DFT results

1. Ir-site W at the [1-10] symmetric tilt Σ3 (111) grain boundary in CsCl-type IrAl, segregation site: most compressed Ir, boundary area per solute atom = 0.62 nm²: DFT-r2SCAN (remark: not checked against measurements) segregation energy from a substitutional site in bulk IrAl (negative if bound) 0.59 eV